When the (100) surface of Co₃NiSiGe (#31) (3.7 Å slab) is calculated with DFT (PBEsol), the surface energy γ is 2.21 J m⁻².

We ran r2SCAN meta-GGA on Np₂Se₅ (#137) (remark: doubtful: the k-mesh, or the interpolation on it, may be too coarse) and found that its largest single-site spin moment (m_max) is 3.316 Bohr magnetons.

When a (112̄0)-oriented slab of Ti₂SnN (~8 Å thick, indexed on the ordered crystal's axes, outermost Sn replaced by Si) is calculated with r2SCAN meta-GGA (remark: doubtful), the E_vac − EF is 3.59 eV.

We ran r2SCAN meta-GGA on lanthanum substituting for scandium in ScNbC₂ (#194) (on 1 of 8 sublattice sites) (remark: doubtful) and found that its ΔE_sub is 3.28 eV.

We ran HSE06 hybrid DFT on Sb substituting for Bi in BiAlO3 (P4mm) (1 in 8) and found that its ΔE_sub is 0.15 eV.

We ran r2SCAN+SOC on HfZrTa₄Mo₂C₆ (#6) and found that its average DOS within approximately ±0.4 eV of the Fermi level is 0.259 states/eV per atom.

We ran r2SCAN meta-GGA on Pd substituting for Cr (12-fold site) in Cr (Pm-3n) (1 in 32) and found that its average DOS within approximately ±0.4 eV of the Fermi level is 0.796 states/eV per atom.

We ran DFT (PBEsol) on the (001) surface of RuSbAs (#14) (11.4 Å slab) and found that its E_vac − EF is 4.62 eV.

We ran HSE06 hybrid DFT on the (101) surface of Nb₄CrSi₃ (#140) (10.9 Å slab) and found that its calculated energy band gap is 0.00 eV.

We ran r2SCAN+SOC on the (010) surface of Ru₃CuAl₈ (#71) (12.5 Å slab) and found that its calculated energy band gap is 0.00 eV.

When the (001) surface of YSc2Te4 (C2/m) (19.2 Å film) is calculated with HSE06 hybrid DFT, the average DOS within approximately ±0.2 eV of the Fermi level is 0.401 states/eV per atom.

We ran DFT (PBEsol) on In3PSb2 (P-3m1) and found that its lowest Γ-point phonon frequency excluding acoustic modes (imaginary reported as negative) is 55.87 cm-1.

When Gd₂V₂O₇ (#2) is calculated with HSE06 hybrid DFT (remark: not the ground state; doubtful), the calculated widest DOS gap near the Fermi level EF is 2.366 eV.

When Sr₂Ag₃In₆ (#189) is calculated with r2SCAN meta-GGA, the cell parameter a is 8.510 Å, the lattice constant c is 4.621 Å, the density is 6.806 g/cm3, the ⟨dNN⟩ is 2.890 Å and the shortest interatomic distance is 2.741 Å.

We ran DFT-LDA on K₂LiRhF₆ (#225) (remark: doubtful) and found that its direction-averaged hole mass mh (harmonic mean) is 4.244 m_e.

When a neutral rubidium antisite on the lanthanum site in Rb₂LaBiSe₄ (#10) (32-atom supercell) is calculated with r2SCAN meta-GGA, the mean outward displacement of first-shell atoms from the defect site is 0.248 Å and the maximum atomic displacement in the host lattice is 0.297 Å.